{"compound": "CsAtCl₆", "space_group": "R-3m, No. 166", "method": "r2SCAN+rVV10", "m_h (∥ ab) [mₑ]": 1.4, "hole effective mass along the c axis [mₑ]": 4.9}
{"compound": "Tl₂Ce₂NpS₆", "space_group": "C2/m, No. 12", "method": "r2SCAN+rVV10", "m*_h,b [mₑ]": 18, "hole effective mass along [100] [mₑ]": 21}